DFT results

At the r2SCAN+rVV10 level, a gain peak (mostly the antisymmetric C-H stretch of CH3 bonded to Si; the higher in wavenumber of 2 such) in the infrared difference spectrum (after less before, reacting groups only, field normal to the surface, 20 cm-1 line width) of the step SiMe3(NMe2) → SiMe3* + NMe2* on bare Cu(110) surface (cell area 1.1 nm²) (remark: not checked against measurements; the product may have lower forms) shows an increase in infrared intensity per cell (equivalent single line of the same height) of 3.1 km/mol. At the r2SCAN+rVV10 level, a gain peak (mostly the C-H stretch of CH3 bonded to N; the lower in wavenumber of 2 such) in the infrared difference spectrum (after less before, reacting groups only, field normal to the surface, 20 cm-1 line width) of the step SiMe3(NMe2) → SiMe3* + NMe2* on bare Mo(110) surface (cell area 1.1 nm²) (remark: not checked against measurements; the product may have lower forms) shows an increase in infrared intensity per cell (equivalent single line of the same height) of 2.0 km/mol. According to r2SCAN+rVV10, a gain peak (mostly the Si-O stretch of O bonded to Al and Si) in the infrared difference spectrum (after less before, reacting groups only, field normal to the surface, 20 cm-1 line width) of the step O-SiMe3* + Al2Me6 → O-Al2Me5* + SiMe4 (earlier: SiMe3(NMe2) binds at O-H and loses NMe2 as HNMe2) on hydroxylated (101) face of α-cristobalite SiO₂ with 4.9 OH nm⁻² present as single silanols (cell area 1.6 nm²) (remark: not checked against measurements; the product may have lower forms) has an increase in infrared intensity per cell (equivalent single line of the same height) of 260 km/mol. According to r2SCAN+rVV10, a gain peak (mostly the O-H stretch of weakly hydrogen-bonded OH bonded to two Zn) in the infrared difference spectrum (after less before, reacting groups only, field normal to the surface, 20 cm-1 line width) of the step O-H* + HfCl4 → O-HfCl3* + HCl on amorphous InGaZnO4 with 6.9 OH per nm² (1.2 nm² cell) (remark: not checked against measurements; one small patch, and a learned potential made the glass; the product may have lower forms) has an increase in infrared intensity per cell (equivalent single line of the same height) of 57 km/mol. At the r2SCAN+rVV10 level, a gain peak (mostly the symmetric C-H stretch of CH3 bonded to Si) in the infrared difference spectrum (after less before, reacting groups only, field normal to the surface, 20 cm-1 line width) of the step S-H* + SiMe3(NMe2) → S-SiMe3* + HNMe2 on Ge(100)-(2×1) surface made up of H–Ge–Ge–SH dimers with all SH groups on one side of the row (cell area 1.3 nm²) (remark: not checked against measurements; the product may have lower forms) shows an increase in infrared intensity per cell (equivalent single line of the same height) of 4.4 km/mol. At the r2SCAN+rVV10 level, a gain peak (mostly the symmetric C-H stretch of CH2 bonded to C and Si) in the infrared difference spectrum (after less before, reacting groups only, field normal to the surface, 20 cm-1 line width) of the step O-H* + Si(nPr)Cl3 → O-Si(nPr)Cl2* + HCl on hydroxylated (0001) surface of α-Al₂O₃ at a bridging OH coverage of 15.3 nm⁻² (cell area 1.4 nm²) (remark: not checked against measurements; the product may have lower forms) shows an increase in infrared intensity per cell (equivalent single line of the same height) of 4.5 km/mol. According to r2SCAN+rVV10, a gain peak (mostly the O-H stretch of OH bonded to Hf and Mo) in the infrared difference spectrum (after less before, reacting groups only, field normal to the surface, 20 cm-1 line width) of the step O-H* + MoO2Cl2 → O-MoO2Cl* + HCl on HfO₂ (amorphous, surface OH: 6.7 nm⁻²) (cell area 1.2 nm²) (remark: not checked against measurements; one small patch, and a learned potential made the glass; the product may have lower forms) has an increase in infrared intensity per cell (equivalent single line of the same height) of 4.8 km/mol. According to r2SCAN+rVV10, a gain peak (mostly the N-H stretch of hydrogen-bonded NH2 bonded to Si; the lower in wavenumber of 2 such) in the infrared difference spectrum (after less before, reacting groups only, field normal to the surface, 20 cm-1 line width) of the step N-HfCl(NH2)2* + NH3 → N-Hf(NH2)3* + HCl (earlier: HfCl4 binds at N-H and loses Cl as HCl, then NH3 replaces the grafted group's Cl with NH2, releasing HCl (twice)) on β-Si₃N₄(0001) functionalized with NH₂ at 6.0/nm² and NH at 6.0/nm² (cell area 1.5 nm²) (remark: not checked against measurements; the product may have lower forms) has an increase in infrared intensity per cell (equivalent single line of the same height) of 100 km/mol. At the r2SCAN+rVV10 level, a gain peak (mostly the Ge-H stretch of GeH bonded to Ge and two Si) in the infrared difference spectrum (after less before, reacting groups only, field normal to the surface, 20 cm-1 line width) of the step SiH2* → SiH* + H* (bridging neighbouring atoms of two dimers in one row (Ge and Ge)) on Si(001)-2×1 with the top layer replaced by Ge, clean elsewhere (cell area 2.4 nm²) (remark: not checked against measurements; the product may have lower forms) shows an increase in infrared intensity per cell (equivalent single line of the same height) of 18 km/mol. According to r2SCAN+rVV10, a gain peak (mostly the antisymmetric deformation of CH3 bonded to N) in the infrared difference spectrum (after less before, reacting groups only, field normal to the surface, 20 cm-1 line width) of the step SiMe3(NMe2) → SiMe3* + NMe2* on clean β-Ga₂O₃(010) surface (cell area 1.4 nm²) (remark: not checked against measurements; the product may have lower forms) has an increase in infrared intensity per cell (equivalent single line of the same height) of 6.4 km/mol.